Relaxed structures from a DFT study of these cases:
- a layer of atomic O on the TiN(100) surface; 9.8 O atoms/nm²
- subsurface interstitial O under the TiN(100) surface

They can include metastable forms, forms that only their symmetry keeps from distorting, and reference structures, such as a clean host or a free molecule. Many lattices were held, and may come from another functional. Learned potentials proposed many of the starting structures, and made any amorphous part.

A slab (48 N, 7 O and 48 Ti atoms), relaxed in rev-vdW-DF2 with the first 32 atoms held:
103
Lattice="8.4645 0 0 0 8.4645 0 0 0 24.1" pbc="T T F"
N 0 0 5.5
Ti 2.116 0 5.5
N 4.232 0 5.5
Ti 6.348 0 5.5
Ti 0 2.116 5.5
N 2.116 2.116 5.5
Ti 4.232 2.116 5.5
N 6.348 2.116 5.5
N 0 4.232 5.5
Ti 2.116 4.232 5.5
N 4.232 4.232 5.5
Ti 6.348 4.232 5.5
Ti 0 6.348 5.5
N 2.116 6.348 5.5
Ti 4.232 6.348 5.5
N 6.348 6.348 5.5
Ti 0 0 7.616
N 2.116 0 7.616
Ti 4.232 0 7.616
N 6.348 0 7.616
N 0 2.116 7.616
Ti 2.116 2.116 7.616
N 4.232 2.116 7.616
Ti 6.348 2.116 7.616
Ti 0 4.232 7.616
N 2.116 4.232 7.616
Ti 4.232 4.232 7.616
N 6.348 4.232 7.616
N 0 6.348 7.616
Ti 2.116 6.348 7.616
N 4.232 6.348 7.616
Ti 6.348 6.348 7.616
N 0.001 0.001 9.733
N 4.232 0.001 9.733
N 2.116 2.116 9.731
Ti 4.235 2.116 9.736
N 6.348 2.116 9.727
Ti 8.462 2.116 9.736
N 0.001 4.232 9.733
Ti 2.116 4.236 9.737
N 4.232 4.232 9.733
N 2.116 6.348 9.727
N 6.349 6.349 9.746
Ti 2.116 8.462 9.737
Ti 6.348 4.236 9.77
Ti 4.236 6.349 9.769
Ti 8.461 6.348 9.77
Ti 6.348 8.461 9.769
Ti 2.116 2.116 11.839
Ti 6.349 2.117 11.844
Ti 2.116 6.349 11.843
Ti 0.015 0.015 11.854
N 2.116 0.003 11.859
Ti 4.218 0.015 11.853
N 6.349 0.003 11.876
N 0.003 2.116 11.859
N 4.23 2.116 11.859
Ti 0.015 4.218 11.854
N 2.117 4.23 11.859
Ti 4.218 4.218 11.853
N 6.349 4.23 11.877
N 0.003 6.349 11.877
N 4.23 6.349 11.876
Ti 6.349 6.348 11.907
N 0.015 0.015 13.953
N 4.219 0.014 13.953
Ti 6.349 0.055 14.05
N 2.116 2.116 13.984
N 6.349 2.117 13.985
N 0.015 4.218 13.953
N 4.218 4.219 13.953
Ti 6.348 4.179 14.048
Ti 0.055 6.349 14.05
N 2.116 6.349 13.985
Ti 4.178 6.349 14.05
N 6.349 6.349 14.043
Ti 2.117 0.018 14.203
Ti 0.018 2.116 14.203
Ti 4.215 2.116 14.202
Ti 2.117 4.214 14.202
Ti 6.349 6.349 16.022
N 4.24 2.117 16.099
N 8.459 2.116 16.101
N 2.117 4.239 16.1
N 6.349 4.289 16.058
N 4.288 6.35 16.057
N 8.409 6.35 16.058
N 6.349 8.41 16.057
N 2.118 8.458 16.1
Ti 6.349 2.116 16.538
Ti 2.117 6.349 16.539
Ti 2.119 2.114 16.591
Ti 4.281 4.282 16.707
Ti 8.418 4.28 16.701
Ti 4.283 8.415 16.715
Ti 8.416 8.416 16.711
O 2.137 2.097 18.216
O 6.34 2.106 18.161
O 2.115 6.352 18.162
O 4.43 4.433 18.31
O 8.276 4.413 18.306
O 4.44 8.248 18.314
O 8.266 8.265 18.313

A slab (48 N, 7 O and 48 Ti atoms), relaxed in rev-vdW-DF2 with the first 32 atoms held:
103
Lattice="8.4645 0 0 0 8.4645 0 0 0 24.1" pbc="T T F"
N 0 0 5.5
Ti 2.116 0 5.5
N 4.232 0 5.5
Ti 6.348 0 5.5
Ti 0 2.116 5.5
N 2.116 2.116 5.5
Ti 4.232 2.116 5.5
N 6.348 2.116 5.5
N 0 4.232 5.5
Ti 2.116 4.232 5.5
N 4.232 4.232 5.5
Ti 6.348 4.232 5.5
Ti 0 6.348 5.5
N 2.116 6.348 5.5
Ti 4.232 6.348 5.5
N 6.348 6.348 5.5
Ti 0 0 7.616
N 2.116 0 7.616
Ti 4.232 0 7.616
N 6.348 0 7.616
N 0 2.116 7.616
Ti 2.116 2.116 7.616
N 4.232 2.116 7.616
Ti 6.348 2.116 7.616
Ti 0 4.232 7.616
N 2.116 4.232 7.616
Ti 4.232 4.232 7.616
N 6.348 4.232 7.616
N 0 6.348 7.616
Ti 2.116 6.348 7.616
N 4.232 6.348 7.616
Ti 6.348 6.348 7.616
N 0 0.001 9.736
N 2.115 2.116 9.728
N 0.001 4.233 9.733
Ti 2.115 4.233 9.726
N 4.233 4.232 9.726
Ti 0.003 6.349 9.746
N 2.117 6.349 9.723
Ti 4.231 6.348 9.731
N 6.349 6.349 9.727
Ti 2.114 8.463 9.729
N 4.231 8.464 9.737
Ti 0.001 2.118 9.778
Ti 4.229 2.115 9.763
N 6.347 2.117 9.753
Ti 6.351 4.235 9.761
Ti 6.349 8.462 9.778
Ti 2.119 2.113 11.845
N 2.117 4.234 11.843
Ti 4.227 4.235 11.838
N 4.231 6.346 11.847
Ti 6.347 6.349 11.844
Ti 2.116 6.352 11.817
N 2.113 8.462 11.849
Ti 0 0.003 11.869
N 0 2.12 11.865
N 4.227 2.115 11.87
Ti 6.339 2.12 11.911
Ti 0.012 4.234 11.854
N 6.35 4.237 11.869
N 0.003 6.351 11.86
Ti 4.225 8.455 11.86
N 6.345 8.463 11.869
N 2.113 2.112 13.943
N 2.119 6.344 13.911
N 8.46 0.01 14.03
Ti 0.057 2.146 13.965
Ti 4.163 2.131 14.007
N 6.335 2.13 14.028
N 0.017 4.242 14.022
N 4.226 4.236 13.96
Ti 6.346 4.3 14.011
N 6.363 6.352 13.952
N 4.214 8.449 14.033
Ti 6.339 8.408 13.974
Ti 2.128 4.26 14.146
Ti 0.047 6.334 14.072
Ti 4.198 6.33 14.131
Ti 2.11 8.427 14.139
N 2.068 0.045 16.028
Ti 6.293 2.165 15.992
N 2.103 4.1 16.02
N 0.025 6.36 16.025
N 4.374 6.355 16
N 6.335 0.056 16.087
N 4.282 2.079 16.087
N 8.413 2.136 16.116
N 6.394 4.187 16.081
Ti 8.393 0.12 16.266
Ti 4.196 8.364 16.325
Ti 0.102 4.256 16.431
Ti 6.381 6.336 16.55
Ti 2.137 2.076 16.612
Ti 4.172 4.294 16.559
Ti 1.159 6.594 17.722
O 0.17 8.091 18.01
O 0.494 4.879 18.077
O 3.758 7.985 18.077
O 1.997 2.048 18.238
O 4.132 4.216 18.186
O 6.386 6.327 18.184
O 2.836 7.017 18.429

A slab (48 N, 7 O and 48 Ti atoms), relaxed in rev-vdW-DF2 with the first 32 atoms held:
103
Lattice="8.4645 0 0 0 8.4645 0 0 0 24.1" pbc="T T F"
N 0 0 5.5
Ti 2.116 0 5.5
N 4.232 0 5.5
Ti 6.348 0 5.5
Ti 0 2.116 5.5
N 2.116 2.116 5.5
Ti 4.232 2.116 5.5
N 6.348 2.116 5.5
N 0 4.232 5.5
Ti 2.116 4.232 5.5
N 4.232 4.232 5.5
Ti 6.348 4.232 5.5
Ti 0 6.348 5.5
N 2.116 6.348 5.5
Ti 4.232 6.348 5.5
N 6.348 6.348 5.5
Ti 0 0 7.616
N 2.116 0 7.616
Ti 4.232 0 7.616
N 6.348 0 7.616
N 0 2.116 7.616
Ti 2.116 2.116 7.616
N 4.232 2.116 7.616
Ti 6.348 2.116 7.616
Ti 0 4.232 7.616
N 2.116 4.232 7.616
Ti 4.232 4.232 7.616
N 6.348 4.232 7.616
N 0 6.348 7.616
Ti 2.116 6.348 7.616
N 4.232 6.348 7.616
Ti 6.348 6.348 7.616
N 0 0.001 9.724
N 4.232 0.001 9.719
Ti 6.35 -0.001 9.737
N 2.116 2.117 9.726
N 6.349 2.116 9.736
N 0 4.232 9.741
Ti 2.114 4.235 9.743
N 4.233 4.231 9.742
N 2.115 6.347 9.735
N 6.349 6.345 9.734
Ti 2.114 8.463 9.717
Ti 4.235 2.118 9.757
Ti 8.462 2.118 9.766
Ti 6.35 4.23 9.76
Ti 0 6.346 9.773
Ti 4.233 6.345 9.774
Ti 0.014 0 11.839
N 2.114 0.001 11.833
Ti 4.218 0.011 11.826
Ti 2.114 2.117 11.84
N 6.35 8.463 11.842
N 0 2.113 11.889
N 4.233 2.113 11.877
Ti 6.351 2.12 11.857
Ti 0.001 4.229 11.87
N 2.116 4.234 11.864
Ti 4.233 4.215 11.877
N 6.351 4.227 11.879
N 0.001 6.348 11.889
N 4.232 6.348 11.865
Ti 6.352 6.337 11.862
Ti 2.114 6.35 11.865
N 0.008 0.001 13.907
N 4.215 0.008 13.893
N 2.117 2.115 13.938
N 6.354 2.097 14.024
N 0.007 4.222 14.019
N 4.231 4.214 14.002
N 2.113 6.378 13.986
Ti 4.22 6.407 13.994
N 6.353 6.353 13.998
Ti 6.351 0.001 14.074
Ti 0.027 2.063 14.131
Ti 4.211 2.067 14.123
Ti 2.097 4.205 14.115
Ti 6.377 4.215 14.1
Ti 0.009 6.399 14.079
Ti 2.111 0.038 14.205
N 6.333 8.426 15.935
N 6.338 4.287 16.019
N 2.115 4.394 15.987
N 4.241 6.251 16.007
N 2.051 8.394 16.024
N 4.324 2.209 16.071
N 8.376 2.167 16.137
N 8.441 6.268 16.123
Ti 4.236 4.281 16.223
Ti 6.221 6.483 16.31
Ti 6.361 1.785 16.409
Ti 0.049 4.171 16.404
Ti 2.253 6.442 16.361
Ti 1.067 0.957 17.294
Ti 4.057 2.176 17.976
O 4.098 3.964 18.034
O 5.828 1.671 18.149
O 0.017 4.527 18.129
O 1.909 6.465 18.089
O 6.54 6.492 18.055
Ti 8.434 6.478 18.071
O 0.016 8.376 18.268
O 2.361 1.595 18.401

A slab (48 N, 7 O and 48 Ti atoms), relaxed in rev-vdW-DF2 with the first 32 atoms held:
103
Lattice="8.4645 0 0 0 8.4645 0 0 0 24.1" pbc="T T F"
N 0 0 5.5
Ti 2.116 0 5.5
N 4.232 0 5.5
Ti 6.348 0 5.5
Ti 0 2.116 5.5
N 2.116 2.116 5.5
Ti 4.232 2.116 5.5
N 6.348 2.116 5.5
N 0 4.232 5.5
Ti 2.116 4.232 5.5
N 4.232 4.232 5.5
Ti 6.348 4.232 5.5
Ti 0 6.348 5.5
N 2.116 6.348 5.5
Ti 4.232 6.348 5.5
N 6.348 6.348 5.5
Ti 0 0 7.616
N 2.116 0 7.616
Ti 4.232 0 7.616
N 6.348 0 7.616
N 0 2.116 7.616
Ti 2.116 2.116 7.616
N 4.232 2.116 7.616
Ti 6.348 2.116 7.616
Ti 0 4.232 7.616
N 2.116 4.232 7.616
Ti 4.232 4.232 7.616
N 6.348 4.232 7.616
N 0 6.348 7.616
Ti 2.116 6.348 7.616
N 4.232 6.348 7.616
Ti 6.348 6.348 7.616
N 0 -0.001 9.73
Ti 2.115 0.004 9.711
N 4.232 0.001 9.726
Ti 6.35 0.003 9.741
N 2.117 2.116 9.736
N 6.347 2.117 9.722
N 0 4.233 9.73
Ti 2.116 4.227 9.729
N 4.231 4.231 9.749
N 2.116 6.347 9.722
N 6.349 6.348 9.745
Ti 8.461 6.347 9.743
Ti 4.233 2.118 9.762
Ti 8.464 2.117 9.774
Ti 6.349 4.23 9.756
Ti 4.236 6.346 9.786
N 2.113 0.005 11.83
Ti 4.213 0.001 11.849
Ti 6.346 2.123 11.841
Ti 0.005 4.24 11.849
Ti 2.12 6.35 11.84
N 6.351 0.006 11.857
N 0.002 2.113 11.887
Ti 2.12 2.112 11.86
N 4.23 2.119 11.877
N 2.116 4.226 11.859
Ti 4.22 4.234 11.888
N 6.346 4.231 11.882
N 0.001 6.349 11.862
N 4.231 6.35 11.878
Ti 6.347 6.35 11.897
Ti 0.019 8.453 11.856
N 0.021 0.005 13.894
N 4.215 0.014 13.905
N 0.001 4.212 13.922
N 2.109 6.356 13.938
N 2.105 2.096 13.998
N 6.353 2.123 13.97
N 4.215 4.237 14.019
Ti 4.156 6.398 13.993
N 6.357 6.367 14.012
Ti 6.354 0.096 14.078
Ti 4.235 2.077 14.108
Ti 8.457 2.095 14.053
Ti 6.392 4.15 14.093
Ti 0.077 6.356 14.127
Ti 2.061 4.216 14.18
Ti 2.113 8.462 14.257
Ti 6.364 6.449 15.942
N 2.226 4.091 16.011
N 6.258 4.332 16.022
N 4.317 6.286 16.038
N 8.346 6.344 16.004
N 6.329 8.395 15.975
N 2.175 0.088 16.082
O 0.129 2.005 16.058
N 4.152 2.169 16.053
Ti 4.135 4.324 16.238
Ti 2.09 2.142 16.434
Ti 7.488 0.859 17.124
Ti 3.261 7.443 17.175
Ti 0.339 6.437 17.835
Ti 4.471 1.813 17.89
Ti 6.485 3.912 17.859
O 2.576 2.113 18.146
N 6.456 2.059 18.123
O 4.636 3.98 18.086
O 2.147 6.381 18.148
O 4.364 8.46 18.21
O 8.219 8.11 18.285
O 7.636 5.192 18.557

A slab (48 N, 7 O and 48 Ti atoms), relaxed in rev-vdW-DF2 with the first 32 atoms held:
103
Lattice="8.4645 0 0 0 8.4645 0 0 0 24.1" pbc="T T F"
N 0 0 5.5
Ti 2.116 0 5.5
N 4.232 0 5.5
Ti 6.348 0 5.5
Ti 0 2.116 5.5
N 2.116 2.116 5.5
Ti 4.232 2.116 5.5
N 6.348 2.116 5.5
N 0 4.232 5.5
Ti 2.116 4.232 5.5
N 4.232 4.232 5.5
Ti 6.348 4.232 5.5
Ti 0 6.348 5.5
N 2.116 6.348 5.5
Ti 4.232 6.348 5.5
N 6.348 6.348 5.5
Ti 0 0 7.616
N 2.116 0 7.616
Ti 4.232 0 7.616
N 6.348 0 7.616
N 0 2.116 7.616
Ti 2.116 2.116 7.616
N 4.232 2.116 7.616
Ti 6.348 2.116 7.616
Ti 0 4.232 7.616
N 2.116 4.232 7.616
Ti 4.232 4.232 7.616
N 6.348 4.232 7.616
N 0 6.348 7.616
Ti 2.116 6.348 7.616
N 4.232 6.348 7.616
Ti 6.348 6.348 7.616
Ti 8.452 6.356 9.616
N 0.003 0.022 9.716
N 2.128 2.109 9.738
N 4.239 4.223 9.745
N 6.321 6.349 9.736
N 4.229 8.462 9.743
Ti 0.01 2.115 9.755
Ti 4.239 2.116 9.758
N 6.352 2.119 9.761
N 0.01 4.246 9.76
Ti 2.104 4.244 9.763
Ti 6.377 4.245 9.777
N 2.102 6.341 9.761
Ti 4.238 6.335 9.768
Ti 2.105 8.439 9.753
Ti 6.355 8.458 9.755
N 8.176 6.625 11.55
Ti 8.463 0.123 11.847
Ti 4.229 0.01 11.88
N 6.327 0.019 11.88
N 0.025 2.109 11.91
Ti 2.162 2.083 11.869
N 4.248 2.098 11.9
Ti 6.346 2.106 11.949
Ti 0.045 4.049 11.876
N 2.171 4.178 11.88
Ti 4.244 4.185 11.891
N 6.397 4.245 11.892
Ti 2.278 6.334 11.874
N 4.22 6.331 11.91
Ti 6.224 6.363 11.924
N 2.107 8.419 11.887
O 0.426 5.895 12.495
N 4.255 4.196 14
N 0.055 8.392 13.983
N 4.254 8.44 13.999
Ti 6.385 8.405 14.05
Ti 0.102 2.075 14.14
N 2.153 2.081 14.054
Ti 4.202 2.091 14.091
N 6.379 2.083 14.071
N 0.057 4.127 14.087
Ti 6.436 4.222 14.059
N 2.197 6.317 14.148
Ti 4.226 6.306 14.115
N 6.424 6.316 14.089
Ti 2.141 4.199 14.289
Ti 2.166 8.41 14.258
Ti 0.145 6.382 14.423
N 4.325 2.075 16.139
Ti 6.369 2.069 16.054
N 6.375 4.182 16.111
Ti 6.319 6.31 16.117
N 6.375 8.427 16.11
N 8.42 2.051 16.16
N 2.154 4.19 16.196
N 4.332 6.306 16.182
N 2.153 8.419 16.175
N 8.401 6.294 16.302
Ti 2.14 2.063 16.589
Ti 4.335 4.162 16.744
Ti 2.188 6.311 16.665
Ti 8.405 4.156 16.821
Ti 4.335 8.451 16.75
Ti 8.403 8.45 16.852
O 2.079 2.035 18.22
O 2.113 6.342 18.294
O 8.085 0.026 18.441
O 8.117 4.095 18.416
O 4.554 4.151 18.354
O 4.581 8.461 18.356

A slab (48 N, 7 O and 48 Ti atoms), relaxed in rev-vdW-DF2 with the first 32 atoms held:
103
Lattice="8.4645 0 0 0 8.4645 0 0 0 24.1" pbc="T T F"
N 0 0 5.5
Ti 2.116 0 5.5
N 4.232 0 5.5
Ti 6.348 0 5.5
Ti 0 2.116 5.5
N 2.116 2.116 5.5
Ti 4.232 2.116 5.5
N 6.348 2.116 5.5
N 0 4.232 5.5
Ti 2.116 4.232 5.5
N 4.232 4.232 5.5
Ti 6.348 4.232 5.5
Ti 0 6.348 5.5
N 2.116 6.348 5.5
Ti 4.232 6.348 5.5
N 6.348 6.348 5.5
Ti 0 0 7.616
N 2.116 0 7.616
Ti 4.232 0 7.616
N 6.348 0 7.616
N 0 2.116 7.616
Ti 2.116 2.116 7.616
N 4.232 2.116 7.616
Ti 6.348 2.116 7.616
Ti 0 4.232 7.616
N 2.116 4.232 7.616
Ti 4.232 4.232 7.616
N 6.348 4.232 7.616
N 0 6.348 7.616
Ti 2.116 6.348 7.616
N 4.232 6.348 7.616
Ti 6.348 6.348 7.616
Ti 2.107 0.043 9.718
N 2.114 2.12 9.733
N 6.354 2.115 9.75
Ti 2.111 4.201 9.688
N 4.231 4.231 9.74
Ti 4.271 6.342 9.707
Ti 8.422 6.344 9.72
N 2.113 6.354 9.69
N 0.001 8.46 9.748
N 4.23 8.457 9.724
Ti 6.355 0 9.757
Ti 4.251 2.114 9.767
Ti 8.45 2.118 9.793
Ti 6.353 4.226 9.779
N 8.463 4.235 9.765
N 6.346 6.342 9.769
Ti 2.095 6.301 11.702
N 2.109 0.041 11.81
N 4.244 2.104 11.836
N 2.113 4.25 11.796
N 4.227 6.33 11.836
Ti 4.211 8.396 11.834
N 0.01 2.124 11.904
Ti 6.381 2.12 11.903
Ti 2.098 2.193 11.861
N 6.351 4.221 11.909
Ti 0.053 4.291 11.931
Ti 4.176 4.28 11.881
N 8.455 6.347 11.854
Ti 0.018 8.405 11.915
N 6.354 8.449 11.864
Ti 6.342 6.318 11.963
O 2.205 6.628 13.611
Ti 4.326 2.012 13.895
N 2.138 2.08 13.913
N 4.197 8.427 13.889
N 6.378 2.076 14.022
N 4.211 4.172 13.953
N 0.025 8.434 13.98
Ti 6.317 8.404 13.998
Ti 2.131 0.116 14.063
Ti 8.461 2.131 14.057
Ti 6.291 4.217 14.077
N 6.107 6.297 14.097
N 0.037 4.233 14.18
Ti 3.873 6.083 14.478
Ti 0.786 5.922 14.721
Ti 2.592 3.37 15.347
N 2.397 5.282 15.564
N 4.205 2.287 15.928
N 1.947 8.233 15.929
Ti 6.254 6.39 16.028
N 6.485 8.389 15.989
N 8.37 2.089 16.129
N 6.338 4.191 16.101
Ti 6.186 1.912 16.23
N 8.229 6.219 16.349
Ti 8.44 8.309 16.368
N 4.347 6.584 16.512
Ti 8.091 4.144 16.606
N 2.171 3.417 17.222
Ti 3.114 8.028 17.328
Ti 3.149 5.26 17.493
Ti 3.991 2.544 17.843
Ti 0.887 2.086 17.903
O 5.701 1.812 17.98
O 0.216 0.321 18.086
O 2.428 6.693 18.346
O 2.845 1.144 18.405
O 8.27 3.462 18.367
O 4.275 4.269 18.513
